Mn$_5$Ge$_3$(10$\bar{1}$2) surface (space group P6$_3$/mcm) / RPBE / RPBE adsorption energy of O: -0.384 eV
Mg$_2$Cu(112) surface (space group Fddd) / r²SCAN / surface formation energy: 1.09 J/m²